Calculated properties

Formula; Space group; Theory; Bulk modulus [GPa]
ZnTi₃O; #194; PBEsol; 148